Computed values

Ag as a dilute alloying solute in V8C7 (vanadium carbide) (space group P4_332) was studied in DFT-r2SCAN, where its heat of solution of silver on the vanadium sublattice equals 4.27 eV, its ΔH_sol(Ag on V site) at saturation equals 4.27 eV and its volume change per Ag atom substituting for V equals 4.7 Å3.